Calculated properties

Within rev-vdW-DF2, a parallel bilayer of Bi2Te3 in AbCaB AbCaB stacking (stacking written from the bottom layer up, anion sites capitalized) (remark: not checked against measurements) is found to have an interlayer shear mode of rigid layers of 8.6 cm-1 and an interlayer breathing mode of rigid layers of 18.1 cm-1.

Within r2SCAN+rVV10, a bilayer of GaSe-type GaInSe2 (Se-In-Ga-Se from the bottom) on GaSe-type GaInSe2 (Se-Ga-In-Se from the bottom) in AbbA CbbC stacking (stacking written from the bottom layer up, anion sites capitalized) (remark: not checked against measurements; rough, as the fitted sliding curve is poor) is found to have an interlayer shear mode of rigid layers of 11.9 cm-1.

a bilayer of H-MoSTe (Te-Mo-S from the bottom) on H-MoSTe (S-Mo-Te from the bottom) in AbA CbC stacking (stacking written from the bottom layer up, anion sites capitalized) was studied in rev-vdW-DF2 (remark: not checked against measurements), where its interlayer shear mode of rigid layers equals 6.0 cm-1 and its interlayer breathing mode of rigid layers equals 25.7 cm-1.